compound	space group	case	method	remark	result
gaseous MoCp2(NH2)	-	name: amidobis(cyclopentadienyl)molybdenum	binary-encounter-Bethe (BEB) theory on G0W0 levels//ωB97X-D3(BJ)	not checked against measurements	electron-impact ionization rate coefficient (Maxwellian electrons, kT = 2 eV) 4.2e-15 m³/s; electron-impact ionization rate coefficient (Maxwellian electrons, kT = 3 eV) 1.8e-14 m³/s; electron-impact ionization rate coefficient (Maxwellian electrons, kT = 5 eV) 7.7e-14 m³/s; electron-impact ionization rate coefficient (Maxwellian electrons, kT = 10 eV) 3e-13 m³/s
α-cristobalite SiO$_2$(101) with a single-silanol surface concentration of 4.9 × 10¹⁴ cm⁻²	-	reaction O-P(NMe2)2* + H2O → O-P(NMe2)(OH)* + HNMe2 (co-reactant's ligand exchange; following O-H* + P(NMe2)3 → O-P(NMe2)2* + HNMe2; the grafted P is bonded to one O of the surface), cell area 1.63 nm²	r²SCAN+rVV10	charges from the smooth valence density	Bader charge of the reacting P atom at the transition state 1.93 e; Bader charge of the reacting N atom at the transition state -1.16 e; Bader charge of the reacting O atom at the transition state -1.27 e; Bader charge of the reacting H atom at the transition state 0.47 e
bare TiN(100)	-	one impact of a neutral 5 eV Cl atom, incident along the normal, on a line that passes 1.08 Å from N at the top and 1.12 Å from Ti 0.2 Å below the top, slab at 0 K, at the moment of the greatest force on the projectile	r²SCAN+rVV10 on r²SCAN geometries	not checked against measurements; one trajectory, not a mean	potential energy (relative to the slab at rest and the projectile far away) 2.42 eV
surface Al(C$_2$H$_5$)$_3$ splitting into Al(C$_2$H$_5$)$_2$ and C$_2$H$_5$, all adsorbed, on Al/Ir-terminated IrAl(110) precovered with 9.8 F per nm²	-	supercell area of 1.02 nm²	harmonic transition-state theory on rev-vdW-DF2	this method missed its lab check on clean surfaces' barriers; the surface itself rearranges; an adsorbed state may be short-lived; it may split as it lands; the layer has a lower arrangement that the search missed; the saddle has no imaginary mode on a rigid slab; the search may have missed a lower arrangement of the layer; may include a further rebuilding of the surface; may be too fast, as any rise to the separated fragments isn't counted	log10 of the forward rate constant in s⁻¹ (200 °C) 12.6; log10 of the forward rate constant in s⁻¹ (300 °C) 12.6; log10 of the forward rate constant in s⁻¹ (400 °C) 12.6
hafnium(III) nitride (HfN)	#225	Zr solute, chemical-potential range limited by precipitation of the pure elements or by vacancies forming spontaneously, without other compounds as competing phases	RPBE on r²SCAN geometries	the same calculation in r2SCAN missed its lab check	equilibrium activation energy of diffusion by Hf vacancies, from its most stable site (Hf-rich) 5.20 eV; equilibrium activation energy of diffusion by Hf vacancies, from its most stable site (N-rich) 4.44 eV
amorphous Al$_2$O$_3$ surface with OH at an areal density of 7.2 nm⁻²	-	C atom (bonded to H, O and 2 C; one of 4 alike) of intact adsorbed Ti(OiPr)4, areal coverage of 0.45 per square nanometer	HSE06 ΔSCF on r²SCAN+rVV10 geometries	its lab check passed, but had no case like this; one small patch, and a learned potential made the glass; the surface is metastable, as it has a lower form; a bond of the surface opens	core-level C 1s binding energy (from the vacuum level of the adsorbate-free surface, calibrated to one measured line) 291.75 eV
bare MgO (100) substrate	-	Xe atom (no bond to the surface) of reacted XeF2 (split into Xe (with no bond to the surface) and 2 × F (on Mg)), areal coverage of 0.71 per square nanometer	HSE06 ΔSCF on r²SCAN+rVV10 geometries	not checked against measurements; other products may be lower	core-level Xe 3d5/2 binding-energy shift (relative to Xe bonded to 2 F in gaseous XeF2) -4.70 eV
zirconium disilicide (ZrSi$_2$)	#63	lanthanum dopant on a silicon site, most favorable crystallographically distinct site, rich conditions limited only by the pure elements or spontaneous vacancies, no other intermetallics or compounds included	optB86b-vdW on r²SCAN geometries	not checked against measurements	solution energy (Zr-rich, La from bulk La) 2.34 eV; solution energy (Si-rich, La from bulk La) 3.35 eV
bare InP (110) substrate	-	Ti atom (in C6H18N3Ti; bonded to 3 N, and to P of the surface) of the adsorbed product of the step Ti(NMe2)4 → Ti(NMe2)3* + NMe2*, areal coverage of 0.68 per square nanometer	r²SCAN ΔSCF on r²SCAN+rVV10 geometries	not checked against measurements; the product may have lower forms; less sure for a transition metal in a compound	initial-state part of the Ti 2p3/2 shift (relative to Ti bonded to 4 N in gaseous Ti(NMe2)4) 2.21 eV
the reaction H2* → 2 H* on Al/Rh-terminated RhAl(110) precovered with 4.9 I per nm²	-	1.01 nm² cell	rev-vdW-DF2	this method missed its lab check on clean surfaces' barriers	activation barrier from the adsorbed reactant 0.04 eV; reverse activation barrier from the separately adsorbed products 0.54 eV; energy of the transition state relative to the gas-phase reactant -0.11 eV; energy of the transition state less that on the clean surface, both relative to the gas 0.40 eV
In on Si's site near the interface of amorphous SiO2 on amorphous InGaZnO4	-	5.8 Å into the amorphous SiO2 from interface 2, at a site bonded to 4 O	HSE06	one site in one model	net spin moment (charge state 0) 1 μB; length of the In atom's shortest bond, to O (charge state 0) 1.931 Å; intrinsic atomic orbital (IAO) charge of the In atom (charge state 0) 1.40 e; largest Hirshfeld spin of one atom, on O (charge state 0) 0.50 μB
gas-phase ligand transfer Zr(N(CH$_3$)$_2$)4 + AlH$_3$ -> ZrH(N(CH$_3$)$_2$)3 + AlH$_2$(N(CH$_3$)$_2$)	-	-	ωB97X-D3(BJ)	-	reaction entropy at 298 K and 1 bar 6.1 J/(mol K); zero-point contribution to the reaction enthalpy 8.4 kJ/mol
non-crystalline Ga-Zn oxide of metal composition Ga:Zn = 2:1	-	Ga atom (bonded to 4 O; 3.81 Å from the defect) at interstitial H (charge -1; as a hydroxyl; nearest metals Ga at 2.4 Å, Ga at 2.4 Å, Ga at 2.6 Å, Ga at 2.9 Å and Ga at 3.0 Å)	HSE06 on r²SCAN geometries	such values missed their lab check; a learned potential made the glass; metals trap two of the electrons; includes a lasting rearrangement of the glass	quadrupole coupling C_Q of ⁷¹Ga 20.3 MHz
As vacancy near the interface of Al$_2$O$_3$ on an As-terminated In$_{0.5}$Ga$_{0.5}$As(001) surface	-	depth 1.1 Å in the In$_{0.5}$Ga$_{0.5}$As, upper As-terminated (001) face against Al$_2$O$_3$, interface 1	r2SCAN	one site in one model; one charge is only metastable; the same calculation in HSE06 missed its lab check	transition level above valence band of In0.5Ga0.5As (+3/+2) 0.27 eV; transition level above valence band of In0.5Ga0.5As (+3/+1) -0.06 eV; transition level above valence band of In0.5Ga0.5As (+2/+1) -0.39 eV; transition level above valence band of In0.5Ga0.5As (+1/0) 0.66 eV; transition level above valence band of In0.5Ga0.5As (0/-1) 0.76 eV
wurtzite aluminium nitride	#186	iridium dopant on an aluminum site, charge state -1, 3 unpaired electrons, free-carrier scattering neglected, defect concentration 1 × 10²⁰ cm⁻³, T = 300 K, RTA	r²SCAN + T-matrix and Boltzmann transport	this method missed its lab check on dopants that give free carriers; the defect's scattering is probably a little low; leaves out scattering by the defect's spin or reorientation	phonon frequency (below which 50% of the heat is carried) 6.4 THz; phonon mean free path (below which 50% of the heat is carried) 67 nm
adsorbate-free InAs(110)	-	band of the rock of CH3 bonded to Si (mixed with the antisymmetric Si-C stretch of CH3 bonded to Si; the 2nd highest in wavenumber of 3 such; 2 modes per cell) at the reacting site after the step SiMe3(NMe2) → SiMe3* + NMe2*, 1.6 nm² surface cell	rev-vdW-DF2	not checked against measurements; the product may have lower forms	infrared intensity (per cell, field normal to the surface) 1.2 km/mol
a-SiO$_2$ (1 OH : 6 Si) with a single Sn interstitial	-	E$_F$ = (E$_{VBM}$ + E$_{CBM}$)/2	r2SCAN	not checked against measurements; the glass is a bond-switching model; no lower charge was tried	most stable charge state 0.00 e
ferroelectric orthorhombic hafnium dioxide	-	pair made of a fluorine dopant on an oxygen site and a scandium dopant on a hafnium site, q = +1, S = 1/2, 3-fold coordinated O site with a mean Hf–O distance of 2.10 Å, approximate C1 symmetry	PBEsol on HSE06 geometries	a lower, rearranged state exists; the electron may be partly the host's own	net spin on all the F atoms 0.00 electrons; net spin on all the Hf atoms -0.03 electrons; net spin on all the O atoms 1.04 electrons; net spin on all the Sc atoms -0.01 electrons
a Si dangling bond (backed by two Si and one Ge) near the interface of nitrided SiO2 on Si0.75Ge0.25(110) strained to Si	-	0.6 Å into the Si0.75Ge0.25 from interface 1, total charge 0, reaction: Si• + H2 → Si-H + H	HSE06	one path at one site in one model; an end point may not be fully relaxed; this method missed its lab check	reaction energy from separated reactants to separated products 1.10 eV
titanium disilicide (TiSi$_2$)	#63	hafnium dopant on a titanium site	r2SCAN	not checked against measurements	solution energy (against bulk Hf and bulk Ti) 0.19 eV
non-crystalline In-Zn oxide of metal composition In:Zn = 1:3	-	In atom (bonded to 6 O; to 5 O without the defect; 3.59 Å from the defect) at an O vacancy holding one H (charge -1; as H on metal; the missing O was bonded to 3 In and 1 Zn; nearest metals In at 1.6 Å, In at 2.0 Å, Zn at 2.3 Å, In at 2.7 Å and In at 3.6 Å)	r2SCAN	not checked against measurements; a learned potential made the glass; it may ionize in a larger cell; metals trap two of the electrons, and in HSE06 such forms are almost never as stable as charge +1; without the cell's charged background, about 0.2 eV higher per unit of positive charge; with the core hole its sign may differ	initial-state In 1s binding-energy shift (relative to its element's mean in the defect-free film) -0.21 eV; initial-state In 1s binding-energy shift (relative to the same atom without the defect) -0.10 eV
Sc-doped InSb (F-43m, 4.5×10²⁰ cm⁻³, 3.12% of In sites substituted)	-	periodic doping, neutral charge state, lattice vectors held at pristine r2SCAN+rVV10 values, SOC off	LAK on r²SCAN geometries	not checked against measurements	band velocity relative to the undoped band's (corrected for the array's band folding, conduction band, at the level that one electron per dopant would reach) 0.88; spectral weight kept by the unfolded band (conduction band, at the level that one electron per dopant would reach) 91 %; share of the band on Sc (conduction band, at the level that one electron per dopant would reach) 9.0 %; share of the band on the replaced atom before doping (conduction band, at the level that one electron per dopant would reach) 1.6 %
amorphous oxide with a metal composition of In:Ga:Zn = 3:2:1	-	In atom (with a share of the trapped electrons; neighbours O at 2.11, 2.12 and 2.17 Å; nearest metal In at 2.90 Å; 3.02 Å from the defect) at interstitial H (charge -1; as a hydroxyl; nearest metals Ga at 2.4 Å, In at 2.5 Å, In at 2.8 Å, In at 3.0 Å and In at 3.6 Å)	LAK on r²SCAN geometries	such values missed their lab check, which had only other elements; a learned potential made the glass; it may ionize in a larger cell; metals trap two of the electrons, and in HSE06 such forms are almost never as stable as charge +1	quadrupole coupling C_Q of ¹¹⁵In 137 MHz; field-gradient asymmetry η 0.64
ZrCp(NMe2)3 adsorbed on bare hexagonal La2O3(0001)	-	adsorbed as the whole molecule, 0.83 per square nanometre	r²SCAN+rVV10	-	deformation energy of the surface 0.60 eV; deformation energy of the adsorbate 1.55 eV; interaction energy of the deformed adsorbate and surface -4.49 eV; nonlocal dispersion term of the adsorption energy -1.07 eV